{"formula": "single-atom O adsorbate on the Ru(0001) facet", "xc": "rev-vdW-DF2", "minimum bond length from adsorbed-species oxygen to surface ruthenium [angstrom]": 1.99}
{"formula": "aqueous-phase oxidation of GaCl2(H2O)-NH2 (a model cluster for GaN) with Br2 at the Ga-N bond", "case": "3 further explicit waters, etchant at 1 mol/L", "xc": "LC-ωPBE-D3(BJ)/SMD//B3LYP-D4", "remark": "this method missed its lab check; includes the metal's uptake of water; the metal may hold too few waters", "Gibbs free energy of association of the separated reactants into the reactant complex at 25 °C [kJ/mol]": 28.1, "free energy of the product complex with respect to the isolated reactants at 25 °C [kJ/mol]": 17.4}
{"formula": "wurtzite GaN", "sg": "#186", "case": "Sc-vacancy pair (Sc_Ga–Va_Ga), M_tot = 2 μ_B at q = -1, M_tot = 1 μ_B at q = -2", "xc": "HISS + one-dimensional multiphonon theory with HSE06 coupling", "remark": "from an extrapolated curve; other routes probably dominate; such values missed their lab check badly, and real capture can be far faster", "σp(T = 300 K) for direct multiphonon capture of a hole at a defect of charge -2 [cm²]": 6.6e-21}
{"formula": "wurtzite Zn0.67Mg0.33O with Ca on 8.33% of the cation sites", "case": "stress-free, one quasi-random Zn28Mg16Ca4O48 cell", "xc": "PBEsol", "remark": "not checked against measurements", "piezoelectric coupling coefficient kt^2 [%]": 15.7}
{"formula": "vapor-phase conversion of PtCl2(CO)2 into PtH(CH3O)Cl2(CO)2 via CH3OH oxidative addition", "xc": "transition-state theory with Eckart tunneling on ωB97M-V//ωB97X-D3(BJ)", "remark": "this method missed its lab check on rates; may be far slower at low pressure", "log10 of the reaction efficiency k/k_coll at 100 °C in the high-pressure limit": -41.7, "log10 of the reaction efficiency k/k_coll at 200 °C in the high-pressure limit": -34.1, "log10 of the reaction efficiency k/k_coll at 300 °C in the high-pressure limit": -29.0, "log10 of the reaction efficiency k/k_coll at 400 °C in the high-pressure limit": -25.5}
{"formula": "Ni-Al compound Ni5Al3", "sg": "#65", "case": "0.2 atomic percent excess nickel, in the setting with a shorter than b", "xc": "RPBE + transition-state theory with r2SCAN vibrations", "remark": "the same calculation in r2SCAN missed its lab check on diffusion in compounds; a lower path may exist", "Ea(Df.u., ∥ c, 300 °C) for net transport of whole formula units, non-tracer [eV]": 2.76, "base-10 logarithm of the formula-unit diffusion coefficient for net, non-tracer transport parallel to c, in cm²/s, at 100 °C": -37.2, "base-10 logarithm of the formula-unit diffusion coefficient for net, non-tracer transport parallel to c, in cm²/s, at 300 °C": -24.6, "base-10 logarithm of the formula-unit diffusion coefficient for net, non-tracer transport parallel to c, in cm²/s, at 400 °C": -21.0}
{"formula": "the gas-phase dissociative ionization e⁻ + Fe(acac)2 → Fe(acac)⁺ + acac + 2 e⁻", "case": "acac: acetylacetonato", "xc": "ωB97M-V//ωB97X-D3(BJ)", "remark": "not checked against measurements", "0 K thermochemical limit for the reaction [eV]": 10.98}
{"formula": "Si(100)-(2×1), with one Cl on each dimer atom", "case": "surface Si atom (bonded to Cl and 2 Si, and to O of the adsorbate; 1.9 Å below the adsorbate-free surface's top heavy atom) beside reacted SO2 (inserted into a surface Si-Si bond), coverage 0.85 per nm²", "xc": "r2SCAN ΔSCF on r2SCAN+rVV10 geometries", "remark": "its lab check passed, but had no case like this; other products may be lower", "Si 2p3/2 XPS binding energy referred to the vacuum level of the surface before adsorption and calibrated to a single measured peak [eV]": 106.58, "ΔEB(Si 2p3/2) relative to the substrate line [eV]": 1.65, "Si 2p3/2 initial-state shift vs. the substrate line [eV]": 1.12, "final-state relaxation term in BE(Si 2p3/2) − BE(substrate Si 2p3/2) [eV]": 0.53}
{"formula": "cyclo[CCHCHCHCHCH]* → cyclo[CCCHCHCHCH]* + H* on Si-terminated tetragonal WSi2(112)", "xc": "RPBE//rev-vdW-DF2", "remark": "not checked against measurements", "reaction energy relative to isolated adsorbed species, without coadsorbate interactions [eV]": 0.40}
{"formula": "In_2 cluster adsorbed on Cu(100)", "case": "most stable structure located, not reacted with the substrate", "xc": "RPBE", "remark": "the same calculation in r2SCAN+rVV10 missed its lab check", "binding energy per atom relative to isolated adatoms (positive = bound) [eV]": 0.00, "energy cost of splitting off one atom as an isolated adatom [eV]": -0.01, "per-atom atomisation energy of the adsorbed cluster into gas-phase atoms, leaving the clean slab [eV]": 2.29}
{"formula": "β-Si3N4(0001) with 6.0 NH2 and 6.0 NH per nm²", "case": "B atom (bonded to 3 Cl, and to N of the surface) of intact adsorbed BCl3, coverage 0.67 per nm²", "xc": "HSE06 ΔSCF on r2SCAN+rVV10 geometries", "remark": "not checked against measurements", "ΔEB(B 1s) relative to B bound to 3 Cl in BCl3(g) [eV]": -3.52}
{"formula": "antipolar orthorhombic (Pbca) Hf0.5Zr0.5O2 with La on 6.25% of the cation sites and compensating vacancies on 1.56% of the O sites", "case": "clamped to the polar phase's (001) plane at +2% biaxial strain, in its own lowest orientation, one quasi-random Hf15Zr15La2O63 cell", "xc": "r2SCAN", "remark": "not checked against measurements", "relative energy with respect to the ferroelectric Pca2_1 film [meV per formula unit]": -11.6}
{"formula": "TaN(001)–amorphous HfO2–TaN(001) junction", "case": "model's 5 Hf atoms bonded to five O and one N in the amorphous HfO2 in a stack", "xc": "PBEsol on r2SCAN geometries", "remark": "atoms' shifts narrowly missed their lab check; one small model of the interface; the shift's zero is unsure by a few tenths of an eV; the frozen core made Hf's shifts 21% too large in test molecules", "mean Hf 4f binding energy shift in the initial-state approximation, relative to the average binding energy in amorphous HfO2 at 3–5.5 Å from the metal [eV]": -0.37, "lower end of the range of initial-state Hf 4f XPS shifts relative to the mean line 3 to 5.5 Å away from the metal in amorphous HfO2 [eV]": -0.47, "highest initial-state Hf 4f chemical shift referenced to the mean peak position in amorphous HfO2 between 3 and 5.5 Å from the metal [eV]": -0.22}
{"formula": "gaseous CF2=C=CF2⁻", "case": "doublet, anion of: tetrafluoroallene", "xc": "ωB97X-D3(BJ)", "zero-point energy correction [eV]": 0.589, "lowest normal-mode frequency (harmonic) [cm^-1]": 57, "ω_max (harmonic) [cm^-1]": 1490}
{"formula": "α-cristobalite SiO2(101) surface with 4.9 single silanol groups per nm²", "case": "N atom (in C4H12N2Sn; bonded to 2 C and Sn; accepting an H bond from O) of the adsorbed product of the step O-Sn(NMe2)3* + H → O-Sn(NMe2)2* + HNMe2 (earlier: Sn(NMe2)4 binds at O-H and loses NMe2 as HNMe2), adsorbate coverage of 0.61 per nm²", "xc": "r2SCAN on r2SCAN+rVV10 geometries", "remark": "the product may have lower forms", "ground-state partial charge on N from Bader analysis [e]": -1.20, "Bader atomic charge q(N) in the core-hole final state, hole charge counted [e]": -1.18, "local spin magnetic moment on N in the ground state [μ_B]": 0.12, "N atomic spin moment (core-hole state) [μ_B]": 0.02, "extra electrons in the adsorbate's Bader volumes with the core hole relative to the ground state (overestimate of charge transfer)": 0.13}
{"formula": "reaction Ir(EtCp)(CO)2* + O* → Ir(EtCp)(CO)* + CO2* on Ir(111)", "xc": "optB88-vdW//rev-vdW-DF2", "remark": "the same calculation in rev-vdW-DF2 missed its lab check; only an estimate, as no saddle converged", "activation energy relative to the separately adsorbed reactants [eV]": 0.58}
{"formula": "surface dissociation step AlHF2* + * → AlF2* + H* on Al/Ir-terminated IrAl(110)", "xc": "RPBE//rev-vdW-DF2", "TS energy vs. gas-phase reactant [eV]": -2.29}
{"formula": "free pair of neutral palladium and silver atoms", "case": "lowest-energy state found, classical scattering from the repulsive branch, as a function of c.m. collision energy", "xc": "scalar-relativistic r2SCAN", "remark": "not checked against measurements", "momentum transfer cross-section σmt at a collision energy of 100 eV [Å²]": 5.09, "momentum transfer cross-section σmt at a collision energy of 300 eV [Å²]": 3.27, "momentum transfer cross-section σmt at a collision energy of 1000 eV [Å²]": 1.85, "momentum transfer cross-section σmt at a collision energy of 3000 eV [Å²]": 1.03}
{"formula": "NiSi", "sg": "Pnma", "case": "free-standing 0.84 nm thick (001) film, 12 atomic layers, both faces Si-terminated and cut 0.59 Å above the next Ni layer, with 5.9 H atoms/nm² adsorbed in an ordered layer on the top face, 300 K, current along [010]", "xc": "r2SCAN", "remark": "not checked against measurements; for the clean film: a slightly lower magnetic state may exist", "ballistic conductance normalised by that of the bare film for the same transport direction": 0.801}
{"formula": "clean (110) surface of tungsten", "case": "reaction Hf(MeCp)2Me(OMe) → C14H19HfO* + H* (by C-H scission; Hf(MeCp)2Me(OMe) = methoxo(methyl)bis(methylcyclopentadienyl)hafnium) at a full inhibitor layer of butanethiol (bound by BuSH → C4H9* + S* + ½ H2; 2.7 per nm²), 10 Pa gas pressure, 1.48 nm² cell", "xc": "transition-state theory on rev-vdW-DF2//r2SCAN+rVV10", "remark": "not checked against measurements; assumes that the H is carried off; with estimated vibrations", "lg(r_net / s⁻¹) per site, competing pathways excluded, T = 150 °C": -8.6, "lg(r_net / s⁻¹) per site, competing pathways excluded, T = 250 °C": -7.8, "lg(r_net / s⁻¹) per site, competing pathways excluded, T = 350 °C": -7.2}
{"formula": "solid Ni(C7H14NS2)2 (C7H14NS2 has SMILES CCCCN(CC)C(=S)[S-])", "case": "molecular crystal, space group P21/c, 2 formula units per primitive cell", "xc": "PBE0-D4//rev-vdW-DF2", "remark": "the same calculation in rev-vdW-DF2 missed its lab check on differences between like compounds", "static sublimation energy without vibrational contributions [kJ/mol]": 174.2, "enthalpy of sublimation at 298 K [kJ/mol]": 171.0, "ΔE_disp (D4 part of the static sublimation energy) [kJ/mol]": 178.9}
{"formula": "gaseous VOCl2", "case": "name: dichlorooxovanadium", "xc": "ωB97X-D3(BJ)", "harmonic vibrational wavenumber (mode 1 of 6, in increasing order) [cm^-1]": 64, "harmonic vibrational wavenumber (mode 2 of 6, in increasing order) [cm^-1]": 117, "harmonic vibrational wavenumber (mode 3 of 6, in increasing order) [cm^-1]": 229, "harmonic vibrational wavenumber (mode 4 of 6, in increasing order) [cm^-1]": 407, "harmonic vibrational wavenumber (mode 5 of 6, in increasing order) [cm^-1]": 534, "harmonic vibrational wavenumber (mode 6 of 6, in increasing order) [cm^-1]": 1167}
{"formula": "Si0.5Ge0.5(100)-(2×1), with one F on each dimer atom", "case": "etch step F(g) → F (on the site's own Ge), with none of the surface's bonds parted (the first reaction of F• near the Ge-Ge back bond of (*Ge)2GeF2; once the site has reacted with 1 F2), 1.22 nm² cell", "xc": "r2SCAN+rVV10", "remark": "its electronic state is in doubt; one random arrangement of the alloy; the etchant has already bound at the start; the saddle may be that of another motion", "Ge-F separation at the saddle point (bond formed in the reaction) [angstrom]": 2.04, "lower bound on the barrier's imaginary frequency along the reaction coordinate at the transition state [cm^-1]": 203}
{"formula": "CO2 adsorbed on the (010) surface of ScSi with mixed Sc/Si termination (lattice parameters c < a < b)", "xc": "rev-vdW-DF2", "remark": "this method missed its lab check; the program warned about an electronic state", "surface binding energy of the adsorbate, Eb (negative if bound) [eV]": -2.30, "E_form (ref. H2O(g), CH4(g), H2(g)) [eV]": -0.32}